First-principles data

r2SCAN ΔSCF on r2SCAN+rVV10 geometries gives a surface Co atom (bonded to 7 Si, and to Al of the adsorbate; 0.6 Å below the adsorbate-free surface's top heavy atom) beside intact adsorbed Al(NMe2)3 on adsorbate-free (111) surface of CoSi2 with Si/Co/Si as its top three atomic layers (adsorbate coverage of 0.91 per nm²) (remark: its lab check passed, but had no case like this; its calibration, in a metal, may not carry over) a Co 2p3/2 binding energy (referenced to the Fermi level, calibrated to one measured line) of 778.57 eV.

RPBE ΔSCF on r2SCAN+rVV10 geometries predicts that a surface Co atom (bonded to 9 Co, and to C of the adsorbate; 0.1 Å above the adsorbate-free surface's top heavy atom; one of 2 alike) beside the adsorbed product of the step OMe* → O* + CH3* (earlier: OMe is adsorbed alone) on clean Co(0001) (adsorbate coverage of 1.19 per nm²) (remark: its calibration, in a metal, may not carry over; the product may have lower forms; about the mean of a spin-split line) has a Co 2p3/2 binding energy (referenced to the Fermi level, calibrated to one measured line) of 778.20 eV.